Calculations on ScNbFe4 (F-43m) with r2SCAN meta-GGA yield a mean Bader charge (Sc) of 1.49 e, a mean Bader charge (Nb) of 0.72 e and a mean Bader charge (Fe) of -0.55 e.

Calculations on Zr3Ir2Au3 (P-62m) with r2SCAN meta-GGA yield a mean Bader charge (Zr) of 1.79 e, a mean Bader charge (Ir) of -1.53 e and a mean Bader charge (Au) of -0.77 e.

With r2SCAN meta-GGA, we obtain for SrCd(SeO3)2 (P21/c) a mean Bader charge (Sr) of 1.70 e, a mean Bader charge (Cd) of 1.36 e, a mean Bader charge (Se) of 2.05 e and a mean Bader charge (O) of -1.19 e.

With r2SCAN meta-GGA, we obtain for Sc2Pt4Al3 (Cmce) a mean Bader charge (Sc) of 1.71 e, a mean Bader charge (Pt) of -2.36 e and a mean Bader charge (Al) of 2.00 e.

With r2SCAN meta-GGA, we obtain for Sc2Fe3Ru (R-3m) a mean Bader charge (Sc) of 1.47 e, a mean Bader charge (Fe) of -0.47 e and a mean Bader charge (Ru) of -1.53 e.

Calculations on Zr3Pd2 (P4/mbm) with r2SCAN meta-GGA yield a mean Bader charge (Zr) of 1.19 e and a mean Bader charge (Pd) of -1.79 e.

Calculations on Sc2ZrZnC (P4/mmm) with r2SCAN meta-GGA yield a mean Bader charge (Sc) of 1.53 e, a mean Bader charge (Zr) of 1.37 e, a mean Bader charge (Zn) of -2.04 e and a mean Bader charge (C) of -2.38 e.

Calculations on Li3Ce2USe6 (C2/m) with r2SCAN meta-GGA yield a mean Bader charge (Li) of 0.91 e, a mean Bader charge (Ce) of 1.77 e, a mean Bader charge (U) of 1.85 e and a mean Bader charge (Se) of -1.36 e.

With r2SCAN meta-GGA, we obtain for Sr6RhAu2N (P2_1/c) a mean Bader charge (Sr) of 1.27 e, a mean Bader charge (Rh) of -2.07 e, a mean Bader charge (Au) of -1.75 e and a mean Bader charge (N) of -2.03 e.

With r2SCAN meta-GGA, we obtain for Cs5BiMo4O16 (C2/c) a mean Bader charge (Cs) of 0.90 e, a mean Bader charge (Bi) of 2.08 e, a mean Bader charge (Mo) of 2.67 e and a mean Bader charge (O) of -1.08 e.

Calculations on Lu3Ge4 (Cmcm) with r2SCAN meta-GGA yield a mean Bader charge (Lu) of 1.57 e and a mean Bader charge (Ge) of -1.17 e.

With r2SCAN meta-GGA, we obtain for Ba2Au4Zn3Ge (P-4m2) a mean Bader charge (Ba) of 1.33 e, a mean Bader charge (Au) of -0.90 e, a mean Bader charge (Zn) of 0.31 e and a mean Bader charge (Ge) of 0.03 e.

Calculations on Mg2Rh3Ge (P-3m1) with r2SCAN meta-GGA yield a mean Bader charge (Mg) of 1.60 e, a mean Bader charge (Rh) of -1.14 e and a mean Bader charge (Ge) of 0.22 e.

Calculations on Sr2YNbO6 (C2/m) with r2SCAN meta-GGA yield a mean Bader charge (Sr) of 1.62 e, a mean Bader charge (Y) of 2.21 e, a mean Bader charge (Nb) of 2.88 e and a mean Bader charge (O) of -1.39 e.

With r2SCAN meta-GGA, we obtain for Ba3SrMg2Te2O12 (R3m) a mean Bader charge (Ba) of 1.58 e, a mean Bader charge (Sr) of 1.65 e, a mean Bader charge (Mg) of 1.78 e, a mean Bader charge (Te) of 3.42 e and a mean Bader charge (O) of -1.40 e.

Calculations on Sr5ZnGa6S15 (Ama2) with r2SCAN meta-GGA yield a mean Bader charge (Sr) of 1.59 e, a mean Bader charge (Zn) of 0.97 e, a mean Bader charge (Ga) of 1.30 e and a mean Bader charge (S) of -1.11 e.

With r2SCAN meta-GGA, we obtain for TiNiPd6 (P4/mmm) a mean Bader charge (Ti) of 1.61 e, a mean Bader charge (Ni) of 0.40 e and a mean Bader charge (Pd) of -0.33 e.

Calculations on CuTeSe3 (P-1) with r²SCAN+rVV10 yield a mean Bader charge (Cu) of 0.51 e, a mean Bader charge (Te) of 0.66 e and a mean Bader charge (Se) of -0.39 e.

With r2SCAN meta-GGA, we obtain for CsCu2Se2 (I4/mmm) a mean Bader charge (Cs) of 0.78 e, a mean Bader charge (Cu) of 0.45 e and a mean Bader charge (Se) of -0.84 e.

Calculations on Ti3BBi (P6_3/mmc) with r2SCAN meta-GGA yield a mean Bader charge (Ti) of 1.09 e, a mean Bader charge (B) of -1.87 e and a mean Bader charge (Bi) of -1.41 e.

Calculations on Sc2PtCu (P4/mmm) with r2SCAN meta-GGA yield a mean Bader charge (Sc) of 1.59 e, a mean Bader charge (Pt) of -2.04 e and a mean Bader charge (Cu) of -1.15 e.

Calculations on ScMnGa4 (Pmma) with r2SCAN meta-GGA yield a mean Bader charge (Sc) of 1.39 e, a mean Bader charge (Mn) of 0.38 e and a mean Bader charge (Ga) of -0.44 e.

With r²SCAN+rVV10, we obtain for AsPSe4 (C2/c) a mean Bader charge (As) of 0.60 e, a mean Bader charge (P) of 0.52 e and a mean Bader charge (Se) of -0.28 e.

With r2SCAN meta-GGA, we obtain for Sc3PdAu2 (P4/mmm) a mean Bader charge (Sc) of 1.64 e, a mean Bader charge (Pd) of -1.61 e and a mean Bader charge (Au) of -1.66 e.